Simulation summary

When a niobium substitutional on gallium in GaN (charge 0, spin 1, about C3v symmetry, nucleus: N with 3 Ga at 1.93 to 1.94 Å and 1 Nb at 2.07 Å, 2.07 Å from the atom with the most spin, mean of 3 alike) is calculated with r2SCAN on HSE06 geometries, the quadrupolar coupling constant CQ for nitrogen-14 is -1.46 MHz and the N↑ − N↓ in the atom's Voronoi cell is 0.063 electrons.

When an O atom (bonded to 1 In and 2 Ga; 2.93 Å from the defect) at an O vacancy holding one H (charge -1; as H on metal; the missing O was bonded to 1 In and 2 Ga; nearest metals Ga at 1.6 Å, Ga at 1.6 Å, In at 2.3 Å, In at 3.4 Å and Ga at 3.6 Å) in amorphous In-Ga-O with In:Ga = 1:1 is calculated with HSE06 on r2SCAN geometries (remark: such values missed their lab check; a learned potential made the glass; metals trap two of the electrons, and in HSE06 such forms are almost never as stable as charge +1), the oxygen-17 quadrupolar coupling C_Q is 5.30 MHz.

We ran RPBE//rev-vdW-DF2 on the reaction MoO2(acac)2* → MoO2(CH3C(O)CHC(CH2)O)(acac)* + H* on Mo(321) precovered with 5.4 CH3 per nm² (1.67 nm² cell, acac: acetylacetonate) (remark: the layer rearranges into a higher form than its reference, and a lower one may exist; a stray imaginary mode, so a lower structure may lie near; the search may have missed a lower arrangement of the layer) and found that its Ea from the adsorbed reactant is 0.70 eV.

When an In atom (bonded to 6 O; to 5 O without the defect; 3.38 Å from the defect) at an O vacancy (charge +2; the missing O was bonded to 2 In, 1 Ga and 1 Zn; nearest metals In at 2.3 Å, In at 2.6 Å, Zn at 2.7 Å, Ga at 2.7 Å and In at 3.4 Å) in amorphous oxide with a metal composition of In:Ga:Zn = 2:3:1 is calculated with HSE06 on r2SCAN geometries (remark: such values missed their lab check, which had only other elements; a learned potential made the glass), the QCC C_Q for In-115 is 215 MHz.

When an aluminum vacancy adjacent to the nitrogen interstitial in cubic LuAl3 (Pm-3m, cubic) is calculated with DFT (PBEsol) (remark: not checked against measurements), the formation energy above that of the most favorable N site, at the Al-rich extreme where the formation energy of a native defect falls to zero is 1.25 eV, the formation energy above that of the most favorable N site, at the Lu-rich extreme where the formation energy of a native defect falls to zero is 0.20 eV and the ΔEf relative to the most stable N site (midpoint chemical potentials) is 0.66 eV.

We ran DD-PBE0 on HSE06 geometries on a zirconium substitutional on silicon adjacent to a tin substitutional on silicon in α-quartz SiO2 (P3221, trigonal) (q = +1, S = 1/2, approximately C1 symmetry) and found that its integrated spin density summed over all O sites is 1.02 electrons, its integrated spin density summed over all Si sites is 0.00 electrons, its integrated spin density summed over all Sn sites is -0.01 electrons and its integrated spin density summed over all Zr sites is -0.01 electrons.

We ran HISS on F occupying the oxygen site in underdense a-InGaZnO4 (ρ = 5.53 g cm⁻³) (O site with d(O–Ga) = 1.85 Å and d(O–Zn) = 1.87, 1.97 Å in the defect-free cell) (remark: a learned potential made the glass; not checked against measurements; one site in one model; may include the glass's own relaxation) and found that its energy of the oxygen vacancy filling reaction with half a molecule of F2 (defect charge +2 unfilled and +1 filled, Fermi level at the conduction band minimum, negative if favoured) is -5.16 eV.

We ran rev-vdW-DF2 on the reaction Ru(CH2CHCH2)2(cod)* → Ru(CH2CHCH2)2* + cod* on Ru(0001) precovered with 7.5 NH per nm² (1.59 nm² cell, cod: 1,5-cyclooctadiene) (remark: this method missed its lab check on clean surfaces' barriers; the layer has a lower arrangement that the search missed; it binds differently on the clean surface; the clean surface's value is doubtful) and found that its change in transition-state energy from the clean surface, with both energies relative to the gas is 1.46 eV.

We ran optB88-vdW//rev-vdW-DF2 on cyclo[C(CH2C)CHCHCHCH]_ad → CHCHCHCHCCH2C_ad on the (100) surface of Ir (remark: the same calculation in rev-vdW-DF2 missed its lab check) and found that its Ea from the adsorbed reactant is 1.14 eV.

When an O atom (neighbours In at 2.09 Å (which has 4 O), In at 2.10 Å (5 O), In at 2.14 Å (6 O); 2.94 Å from the defect) at an O vacancy with one H 3.3 Å away (charge 0; as H on metal; the missing O was bonded to 1 Ga and 3 Zn; the metals nearest to the vacant site are Ga at 1.7 Å, In at 1.9 Å, Zn at 2.2 Å, Ga at 3.3 Å and In at 3.8 Å) in amorphous oxide with a metal composition of In:Ga:Zn = 3:2:1 is calculated with LAK on r2SCAN geometries (remark: a learned potential made the glass; this form is never the stable one in HSE06), the s-orbital spin population in the atom's PAW sphere is 0.008 electrons and the p component of the local spin magnetization in the PAW sphere is 0.068 electrons.

When an O atom (in C7H5CoO2; bonded to C, and to 2 Hf of the surface) of reacted CoCp(CO)2 (turned into C7H7CoNO2 (with NH2 from the slab, on Hf)) on aminated (001) surface of monoclinic HfO2 with 3.8 bridging NH2 and 3.8 bridging OH groups per nm² (at a coverage of 0.95/nm²) is calculated with PBEsol ΔSCF on r2SCAN+rVV10 geometries (remark: its lab check passed, but had no case like this; the surface is metastable, as it has a lower form; other products may be lower; less sure, as electrons probably drifted into a level that the hole pulls down), the O 1s core-level binding energy (CLBE, from the surface's pre-adsorption vacuum level, aligned to one measured peak) is 536.41 eV and the O 1s chemical shift referenced to the substrate's own O 1s line is 1.60 eV.

We ran r2SCAN with semicore states on a Zn atom (bonded to 4 O at 1.91 to 2.01 Å) in amorphous oxide with a metal composition of In:Ga:Zn = 1:4:1 (defect-free quenched configuration #3) (remark: such values missed their lab check; a learned potential made the glass) and found that its ⁶⁷Zn C_Q is -17.1 MHz.